| Compound | Space group | Functional | Optical birefringence | Optical index n |
|---|---|---|---|---|
| ScGaO3 | P63cm | HSE06, of the electrons alone, at long wavelengths | 0.016 | 1.969 |